GLLB-SC predicts that trigonal HfSnS$_4$ [P3m1, no. 156] (fixed SnPtS$_4$ cell) has a hole effective mass m$_h$* harmonically averaged over directions of 0.566 m_0.
DFT-LDA gives trigonal Mo$_4$Se$_5$Te$_3$ [P3m1, no. 156] a hole effective mass m$_h$* harmonically averaged over directions of 1.159 m_0.
DFT (PBEsol) predicts that In2GaAlO6 [Cm] (+4.5% shear strain between [100] and [010]) has a hole effective mass m$_h$* harmonically averaged over directions of 2.696 m_0, an energy relative to the unstrained structure of 3.367 meV/atom and a τ$_{shear}$ of 2.130 GPa.
DFT (PBE) predicts that trigonal Zn$_3$CdS$_4$ [P3m1, no. 156] (uniaxial strain ε = -1.2% along [1-100]) has a hole effective mass m$_h$* harmonically averaged over directions of 0.493 m_0.
LAK predicts that monoclinic VNbO$_5$ [Cm, no. 8] (biaxially strained by -1.5% in the (001) plane) (remark: doubtful) has a hole effective mass m$_h$* harmonically averaged over directions of 2.349 m_0.
DFT (PBEsol) predicts that Ge3SSeTe [P3m1] has a hole effective mass m$_h$* harmonically averaged over directions of 0.140 m_0, a Hill-averaged shear modulus G$_H$ of 29.45 GPa, a VRH-averaged elastic modulus E of 73.54 GPa, an elastic modulus C$_{11}$ of 114.7 GPa and an elastic modulus C$_{12}$ of 27.33 GPa.
PBE+D3(BJ) gives orthorhombic SnO [Pmn2$_1$, no. 31] (uniaxial strain ε = +1% along [001]) a hole effective mass m$_h$* harmonically averaged over directions of 0.884 m_0.
GLLB-SC gives trigonal TiZrHfPb$_3$O$_9$ [P3m1, no. 156] (biaxially strained by +1% in the (0001) plane) a hole effective mass m$_h$* harmonically averaged over directions of 0.847 m_0.
DFT-LDA gives monoclinic GaAuBr$_4$ [C2/m, no. 12] a hole effective mass m$_h$* harmonically averaged over directions of 2.754 m_0.
DFT (PBE) predicts that orthorhombic Zn$_3$HgCdSe$_5$ [Imm2, no. 44] has a hole effective mass m$_h$* harmonically averaged over directions of 0.118 m_0.
DFT-LDA gives orthorhombic SnSiO$_4$ [Cmmm, no. 65] a hole effective mass m$_h$* harmonically averaged over directions of 1.340 m_0.
DFT (r2SCAN) predicts that orthorhombic GeSi$_{15}$ [Amm2, no. 38] ((010) in-plane biaxial strain of +1.5%, no out-of-plane cell relaxation) has a hole effective mass m$_h$* harmonically averaged over directions of 0.213 m_0, an energy relative to the unstrained structure of 6.589 meV/atom and a ⟨σ$_∥$⟩ (tension positive) of 3.403 GPa.
DFT (PBEsol) gives tetragonal ZrHf$_3$S$_8$ [I-42m, no. 121] a hole effective mass m$_h$* harmonically averaged over directions of 0.389 m_0.
MS2 predicts that a sheet of Mo4Se7S (+1% biaxial strain in its plane) has a hole effective mass m$_h$* harmonically averaged over directions of 0.594 m_0.
DFT-LDA gives SnGe3Se4 [Pm] (remark: doubtful: the gap is so narrow that the bands may be inverted) a hole effective mass m$_h$* harmonically averaged over directions of 0.324 m_0.
PW91 predicts that Cd3ZnSe4 [P3m1] (+4.5% uniaxial strain along [11-20], other dimensions held) has a hole effective mass m$_h$* harmonically averaged over directions of 0.183 m_0.
DFT (r2SCAN) gives SnCaHf2O6 [Amm2] a hole effective mass m$_h$* harmonically averaged over directions of 1.642 m_0.
DFT-LDA gives monoclinic GaInCu$_2$O$_4$ [P2/m, no. 10] (remark: doubtful) a hole effective mass m$_h$* harmonically averaged over directions of 1.057 m_0.
DFT (PBEsol) gives monoclinic AlGa$_2$InO$_6$ [Cm, no. 8] (uniaxial strain ε = +1% along [010]) a hole effective mass m$_h$* harmonically averaged over directions of 2.796 m_0, an energy relative to the unstrained structure of 0.836 meV/atom and a σ (uniaxial, tension positive) of 2.432 GPa.
PBE+D3(BJ) predicts that orthorhombic Bi$_2$Na$_2$O$_3$Se [Imm2, no. 44] has a hole effective mass m$_h$* harmonically averaged over directions of 0.854 m_0.
DFT-LDA predicts that rhombohedral GaIn$_2$BiO$_6$ [R3, no. 146] has a hole effective mass m$_h$* harmonically averaged over directions of 1.866 m_0.
DFT (PBEsol) predicts that rhombohedral BiLi$_6$KO$_6$ [R-3m, no. 166] (uniaxial strain ε = +0.5% along [1-100]) has a hole effective mass m$_h$* harmonically averaged over directions of 1.693 m_0.
DFT (r2SCAN) predicts that Cs4ZnPAs [R3m] has a hole effective mass m$_h$* harmonically averaged over directions of 1.276 m_0.
DFT (PBEsol) gives LaLuAl2O6 [R32] (+2% uniaxial strain along [0001], other dimensions held) (remark: doubtful) a hole effective mass m$_h$* harmonically averaged over directions of 1.701 m_0.